First-principles data

YSc3Al2N6 (Cm)
functional: MACE-MPA-0 (machine-learned potential)
bulk modulus: 156 GPa

tetragonal HfTa₃WC₅ (I4mm)
functional: GGA-PBEsol
bulk modulus: 332 GPa

monoclinic LaRuSn (C2/m)
functional: PET-OMAD-S (machine-learned potential)
bulk modulus: 77 GPa

tetragonal WPt₂Ni (I4/mmm)
functional: MACE-MPA-0 (machine-learned potential)
bulk modulus: 302 GPa

wolframite-type magnesium molybdate
functional: PET-OMat-S (machine-learned potential)
bulk modulus: 126 GPa

triclinic HfNb₃In₂ (P1)
functional: GGA-PBEsol
remark: doubtful: it relaxed to a cell whose proportions differ from the given one's by over 8%
bulk modulus: 141 GPa

tetragonal Na₂Fe₂OSe₂ (I4/mmm)
functional: PET-OMat-S (machine-learned potential)
bulk modulus: 50 GPa

hexagonal Hf₃Zr₃MnSn₂ (P6̄2m)
functional: GGA-PBEsol
bulk modulus: 119 GPa

double perovskite Ba₂NiMoO₆
functional: GGA-PBEsol
bulk modulus: 148 GPa

Rh4Ni (C2/m)
functional: GGA-PBEsol
bulk modulus: 279 GPa

orthorhombic Fr₃KBr₂Cl₂ (Cmmm)
functional: r²SCAN
bulk modulus: 13 GPa

Mo2S2SeTe (Pm)
functional: rVV10
bulk modulus: 49 GPa

hexagonal Sc₃IrRh₂Sn₃ (P6̄2m)
functional: PET-OMAD-S (machine-learned potential)
bulk modulus: 126 GPa

trigonal CoPbO₆At (P312)
functional: GGA-PBEsol
bulk modulus: 88 GPa

tetragonal Nb₅Cr₄Fe (P4/mmm)
functional: PET-OMat-S (machine-learned potential)
bulk modulus: 192 GPa

tetragonal SrMg₂AuGa (I4mm)
functional: GGA-PBEsol
bulk modulus: 50 GPa

monoclinic LaIBr (P2₁/m)
functional: r2SCAN+D3(BJ)
bulk modulus: 17 GPa

orthorhombic Zr₂TaTiO₈ (C222)
functional: SevenNet-l3i5 (machine-learned potential)
bulk modulus: 153 GPa

Hg2Zn3S5 (Imm2)
functional: GGA-PBEsol
bulk modulus: 70 GPa

CuZn8 (I4/mmm)
functional: PET-MAD-S 1.6 (machine-learned potential)
bulk modulus: 83 GPa

cubic MgCd₃S₄ (P4̄3m)
functional: r²SCAN
bulk modulus: 60 GPa

monoclinic Sb₆Se₂Te₇ (Cm)
functional: SevenNet-0+D3(BJ) (machine-learned potential)
bulk modulus: 44 GPa

Zr3Ti2O5 (C2/m)
functional: MACE-MPA-0 (machine-learned potential)
bulk modulus: 153 GPa

Pt2Al (Pnma)
functional: GGA-PBEsol
bulk modulus: 229 GPa